DFT results

We ran a mean-field microkinetic model on r2SCAN+rVV10//rev-vdW-DF2 (worse than guessing on published processes) on Rh deposition on an Rh(111) substrate by thermal ALD with sequential exposures to Rh(C5H7O2)(CO)2 and (CH3)2NNH2 (doses: 10 Pa for 2 s then 100 Pa for 10 s, with 5 s purges, acac: acetylacetonate) (remark: this model missed its lab check; the model has no sink for the precursor's carbon, so any that stays limits growth; the slab's lower magnetic state isn't used; self-limited growth, with solid C favoured) and found that its net growth per cycle of rhodium at a deposition temperature of 300 °C is 2.0 atoms/nm².